Calculations on a substitutional cobalt impurity in rhombohedral bismuth [R3̄m] (site fraction 1/32) with DFT (PBEsol) (remark: doubtful: it relaxed to a cell whose proportions differ from the given one's by over 8%) yield a density of states within about 0.4 eV of the Fermi energy of 0.476 states/eV per atom.

With AM05, we obtain for potassium at the sodium position in NaBi₂ [Fd3̄m] (25% K doping) (remark: doubtful) a density of states within about 0.4 eV of the Fermi energy of 0.401 states/eV per atom.

Calculations on ScTiPd3Au4 [Cm] with HSE12 yield a density of states within about 0.4 eV of the Fermi energy of 0.343 states/eV per atom and an enthalpy of mixing ΔH_mix from the C2/m end members Sc₂Pd₃Au₄ and Ti₂Pd₃Au₄ of 5.382 meV/atom.

Calculations on manganese at the magnesium position in MgSc₃S [Pm3̄m] (site fraction 1/8) with optB88-vdW (remark: doubtful) yield a density of states within about 0.4 eV of the Fermi energy of 0.903 states/eV per atom.

With DFT (PBEsol), we obtain for gallium at the boron position in NbPtB [Cmcm] (site fraction 1/10) a density of states within about 0.4 eV of the Fermi energy of 0.420 states/eV per atom.

Calculations on Nb substituting for Ta in Hf3TaMn4 [P4/mmm] (1 in 4) with DFT (PBEsol) (remark: doubtful: two programs disagree under PBEsol) yield a density of states within about 0.4 eV of the Fermi energy of 1.102 states/eV per atom, a total spin moment per cell of 4.975 Bohr magnetons and a maximum site-projected spin moment of 0.676 Bohr magnetons.

With DFT-LDA, we obtain for lead at the vanadium position (site 2 of 2) in V₂TiMoS₈ [Pmm2] (site fraction 1/4) a density of states within about 0.4 eV of the Fermi energy of 0.596 states/eV per atom, a spin polarisation of the electronic states near the Fermi level of 8.94 %, a total spin moment per cell of 2.59 Bohr magnetons and a maximum site-projected spin moment of 0.885 Bohr magnetons.

With BEEF-vdW, we obtain for Sn3Ge8Si3 [Cm] a density of states within about 0.4 eV of the Fermi energy of 0.071 states/eV per atom.

Calculations on Ti₂Al₂Hf₂C₅ [R3̄m] with HLE17 (remark: doubtful: the average over energy may be far from the value at the Fermi level itself, and can even change the other way) yield a density of states within about 0.4 eV of the Fermi energy of 0.284 states/eV per atom.

With DFT (PBEsol), we obtain for a neutral carbon monovacancy in niobium gallium carbide [R3m] (calculated in a cell of 28 atoms) a density of states within about 0.4 eV of the Fermi energy of 0.456 states/eV per atom.

With HSE12s, we obtain for CsCl-type osmium monosilicide a density of states within about 0.4 eV of the Fermi energy of 0.107 states/eV per atom.

Calculations on neutral hydrogen at an interstitial site in Pt₅AgSi [P4/mmm] (calculated in a cell of 28 atoms) with r2SCAN meta-GGA yield a density of states within about 0.4 eV of the Fermi energy of 0.640 states/eV per atom.

Calculations on a neutral hafnium monovacancy (14-fold site) in Hf₂Zr₂O [P4/mmm] (calculated in a cell of 40 atoms) with rev-vdW-DF2 yield a density of states within about 0.4 eV of the Fermi energy of 0.832 states/eV per atom.

With HSE06 hybrid DFT, we obtain for zinc at the aluminum position in MoRuAl [I4mm] (site fraction 1/9) a density of states within about 0.4 eV of the Fermi energy of 0.407 states/eV per atom.

Calculations on Ru₂IrCo [P6̄m2] with TM yield a density of states within about 0.4 eV of the Fermi energy of 1.033 states/eV per atom, a spin polarisation of the electronic states near the Fermi level of -0.78 % and a maximum site-projected spin moment of 1.097 Bohr magnetons.

With r2SCAN meta-GGA, we obtain for a neutral tin monovacancy (site 3 of 4) in AuCu₅Sn₄Bi₂ [P3m1] (calculated in a cell of 36 atoms) a density of states within about 0.4 eV of the Fermi energy of 0.365 states/eV per atom.